DFT results

We ran HSE06+D3(BJ) on Nb1 Pt2 S6 Se2 Ta1 (Cm) ((001) in-plane biaxial strain of -4.5%) and found that its DOS within ~0.4 eV of E_F is 0.237 states/eV per atom, its strain energy E_s is 35.53 meV per atom and its mean in-plane stress σ_∥ (positive = tensile) is -7.548 GPa.
When tetragonal rutile vanadium dioxide (+2% axial strain in the [110] direction) is calculated with PET-OMat-S (machine-learned potential), the minimum optical phonon frequency ω_min at the Γ point (imaginary modes negative) is 149.8 cm^-1.
We ran hybrid DFT (HSE06) on the nickel tin oxide NiSnO2 (P63/mmc) (remark: not the ground state) and found that its polycrystalline shear wave velocity is 3.235 km/s and its Debye temperature Θ_D from the average sound velocity is 460.3 K.
We ran PBEsol+D3(BJ) on CdMgSeTe (I212121) and found that its conduction-band effective mass is 0.13 m_e.